{"compound": "cleavage of the Si–O bond by H3PO4 in water for the SiF3-OSi(OH)F2 cluster model of SiO2", "system": "explicit solvation by 3 further H2O, 1 mol dm⁻³ etchant, by an associative mechanism", "method": "ωB97M-V/C-PCM//B3LYP-D4", "remark": "this method missed its lab check; the vibrations don't confirm a saddle", "Gibbs energy of activation for TS1 measured from the separated reactants (Si-O formation and H transfer, 25 °C) [kJ/mol]": 38.7}
{"compound": "polar orthorhombic HfO2 (space group Pca2_1) with 3.12% of the cations replaced by In and 3.12% by Ta", "system": "fully relaxed (zero stress), one Hf30InTaO64 SQS realization, single ferroelectric domain, Voigt axes 1 ∥ long lattice vector and 3 ∥ P counted from fluorite", "method": "r2SCAN", "remark": "not checked against measurements", "piezoelectric strain coefficient d33 [pm/V]": -1.6, "piezoelectric strain coefficient d31 [pm/V]": -4.3, "piezoelectric strain coefficient d32 [pm/V]": -1.6, "piezoelectric strain coefficient d15 [pm/V]": -3.4, "piezoelectric strain coefficient d24 [pm/V]": 6.5, "effective piezoelectric coefficient d33,f of a clamped film along c [pm/V]": -3.20}
{"compound": "gas-phase dissociative ionization e⁻ + GaMe2F → GaMe2 + F⁺ + 2 e⁻", "method": "PBE0-D3(BJ)//ωB97X-D3(BJ)", "remark": "not checked against measurements", "thermodynamic energy threshold E_thr at 0 K [eV]": 23.09}
{"compound": "rhodium", "space_group": "Fm-3m, no. 225", "system": "substitutional Ti on the Rh site at the (111) intrinsic stacking fault", "method": "r2SCAN", "remark": "not checked against measurements", "segregation energy at the site closest to the fault plane (negative = bound) [eV]": -0.185}
{"compound": "lone B ad-atom on Mo(110)", "method": "transition-state theory on RPBE with r²SCAN+rVV10's prefactor", "remark": "the same calculation in r2SCAN+rVV10 missed its lab check on barriers", "rate constant k_hop(25 °C) per path, easiest direction [s⁻¹]": 0.00047, "rate constant k_hop(100 °C) per path, easiest direction [s⁻¹]": 0.85, "rate constant k_hop(250 °C) per path, easiest direction [s⁻¹]": 4400, "rate constant k_hop(400 °C) per path, easiest direction [s⁻¹]": 510000}
{"compound": "gas-phase ligand exchange Cu(acac)2 + SiH2Cl2 → CuH(acac) + SiHCl2OC(CH3)(CHC(CH3)(O))", "system": "acac: acetylacetonate", "method": "transition-state theory with Eckart tunneling on PBE0-D3(BJ)//ωB97X-D3(BJ)", "remark": "not checked against measurements", "log10 of the high-pressure-limit rate constant (cm³ molecule⁻¹ s⁻¹) at 100 °C": -22.2, "log10 of the high-pressure-limit rate constant (cm³ molecule⁻¹ s⁻¹) at 200 °C": -20.8, "log10 of the high-pressure-limit rate constant (cm³ molecule⁻¹ s⁻¹) at 300 °C": -19.9, "log10 of the high-pressure-limit rate constant (cm³ molecule⁻¹ s⁻¹) at 400 °C": -19.3}
{"compound": "O-deficient Si-doped monoclinic ZrO2 (P21/c), 6.25% of cations replaced by Si and 3.12% of O sites vacant without charge compensation", "system": "fully relaxed Zr30Si2O62 supercell, one special quasi-random structure", "method": "HSE06 on r²SCAN+rVV10 geometries", "remark": "not checked against measurements", "calculated bandgap energy (counting any defect levels) [eV]": 1.78}
{"compound": "scandium trialuminide", "space_group": "Pm-3m, no. 221", "system": "self-supporting film (orientation (100), thickness 3.06 nm), 15 atomic layers thick, Al-terminated top and bottom, current in the [010] direction at 300 K", "method": "PBEsol on rescaled r²SCAN geometries", "remark": "not checked against measurements", "conductance per unit width in the ballistic limit [G₀/nm]": 20.5, "specific ballistic conductance Gb/A [×10¹⁵ S/m²]": 0.520, "ballistic conductance per area normalized to the bulk value": 0.890, "conductivity normalised by its bulk value at the same constant τ": 0.855}
{"compound": "Al(C2H5)3Cl + CoCl → Al(C2H5)2Cl + Co(C2H5)Cl reaction with all species adsorbed on Al/Co-terminated CoAl(110)", "method": "RPBE//rev-vdW-DF2", "remark": "the program warned about an electronic state; the path may rise further; the barrier may be far too high, as the path may not begin at the reactant's lowest pose; only an estimate, as no saddle converged; further bonds break past the saddle", "activation energy relative to the separately adsorbed reactants [eV]": 0.67}
{"compound": "amorphous InGaZnO4 (cooled at 270 K/ps)", "system": "In atom (bonded to 6 O at 2.15 to 2.27 Å), defect-free, quenched sample 4", "method": "LAK on r²SCAN geometries", "remark": "such values missed their lab check, which had only other elements; a learned potential made the glass", "indium-115 quadrupolar coupling C_Q [MHz]": 150}
{"compound": "gaseous Cr(vtms)(CO)5", "system": "vtms: vinyltrimethylsilane", "method": "PBE0-D3(BJ)", "minimum Cr-C distance from the central atom to a ligand [Å]": 1.844, "d_max(Cr-C), center to ligand [Å]": 2.333, "IAO atomic charge at the Cr center [e]": 0.38, "central-atom Cr charge from Bader charge analysis [e]": 1.16}
{"compound": "Si(100)-(2×1) with the dangling bond of every dimer atom saturated by one Cl", "system": "surface Si atom (bonded to 3 Si, and to C of the adsorbate; 1.9 Å below the adsorbate-free surface's top heavy atom) beside reacted AlMe3 (split into C2H6AlCl (with Cl from the slab, with no bond to the surface) and CH3 (on Si)), surface coverage 0.85 nm⁻²", "method": "r²SCAN+rVV10", "remark": "other products may be lower", "shortest Si–Si bond [Å]": 2.36, "length of the longest silicon–silicon bond [Å]": 2.41, "interatomic distance of the Si-C bond (substrate to adsorbate) [Å]": 1.88}